Calculated properties

DFT (r2SCAN) run on orthorhombic tungsten boride (W4B) (Pmmn, no. 59) finished: formation energy = -0.15 eV/atom
r2SCAN+rVV10 run on NiP2Se7 (P-1) finished: magnetic moment = 0.00 μB/atom
hybrid DFT (HSE06) run on hexagonal CsNiF3 (P63/mmc) finished: calculated band gap = 6.18 eV
r2SCAN+U+rVV10 run on rhombohedral magnesium hafnium tin oxide (Mg2HfSnO6) (R3, no. 146) finished: formation energy = -2.93 eV/atom